crystal, symmetry, functional, result
cubic Fe1 Mn7, "Fm-3m, cubic", PBEsol, volume 10 Å³/atom
tetragonal Co7 Cr1, "P4/mmm, tetragonal", MEAM (force field), volume 11 Å³/atom
tetragonal Ag1 Gd1 O1 Te1, "P4/nmm, tetragonal", PBEsol, elastic constant C44 33.44 GPa; largest spin moment on one atom 6.842 μB; Poisson's ratio (Hill average) 0.288; longitudinal speed of sound in a polycrystal 3.874 km/s; transverse speed of sound in a polycrystal 2.113 km/s; elastic Debye temperature 258.7 K
orthorhombic Mg4 Sn3, "Immm, orthorhombic", r²SCAN, lattice constant a 3.271 Å; lattice constant b 4.333 Å; lattice constant c 23.00 Å; density 4.619 g/cm³; mean distance to the nearest neighbour 3.125 Å; shortest distance from Mg to its first shell of neighbours 3.079 Å